With r2SCAN+rVV10, we obtain for monoclinic (P21/c) Hf0.5Zr0.5O2 with Er on 6.25% of the cation sites and compensating vacancies on 1.56% of the O sites (stress-free, one quasi-random Hf15Zr15Er2O63 cell) (remark: not checked against measurements) a shortest edge of the pseudocubic cell of 5.145 Å, a middle edge of the pseudocubic cell of 5.208 Å and a longest edge of the pseudocubic cell of 5.307 Å. With PBEsol, we obtain for HfO2 with the monoclinic P21/c structure, Be acceptors on 9.38% of the cation sublattice, O-site vacancies (4.69%) providing charge compensation (0 GPa, Hf29Be3O61 quasirandom supercell, single configuration) (remark: not checked against measurements) a shortest edge of the pseudocubic cell of 5.103 Å, a middle edge of the pseudocubic cell of 5.144 Å and a longest edge of the pseudocubic cell of 5.279 Å.